Calculated properties

Crystal; Symmetry; Case; Theory; Result; measured
zinc-blende gallium(III) arsenide; -; -; HSE06; ΔEf -0.45 eV atom⁻¹; formation enthalpy -71 kJ/mol (298 K)
Zn3In2Te6; R3; (10-11) surface; r2SCAN+rVV10; γ_surf 0.52 J/m^2; -
cubic ordered InAs0.75P0.25; P-43m, No. 215; Co interstitial (Co_i); the study of a defect (r2SCAN+rVV10, against HSE06's band edges); "E_f(defect) at EF = (EV + EC)/2 for the most favorable chemical potentials 1.89 eV; energy to form the interstitial from its elemental reservoir at a mid-gap Fermi level 1.54 eV"; -
monoclinic Zr4C3O; C2/m, No. 12; -; r²SCAN; cell volume per atom 12.8 Å³ per atom; -
orthorhombic NiScCa; Cmcm, No. 63; -; r²SCAN; cell volume per atom 24.2 Å³ per atom; -
hexagonal Sn3Zr5; P6_3/mcm, No. 193; -; r2SCAN+rVV10; cell volume per atom 22.6 Å³ per atom; -
orthorhombic SnCr2Mg28CaO32; Fmm2, No. 42; -; HSE06; ΔEf -2.60 eV atom⁻¹; -
cubic AlMnCo2; Fm-3m, No. 225; neutral vacant Co site (Vac_Co); r²SCAN; net magnetic moment of the vacancy supercell relative to the pristine supercell 1.95 μ_B; -